Calculations on Fe4CoPtNi4 [Pm] (+4.5% biaxial strain in the (001) plane) with MACE-MPA-0 (machine-learned potential) yield an E_strained − E_unstrained of 47.09 meV/atom and a mean biaxial stress (tension positive) of 12.60 GPa. With PET-MAD-S 1.6 (machine-learned potential), we obtain for Si₃As₄ [I4̄3d] an E_f of 0.14 eV/atom.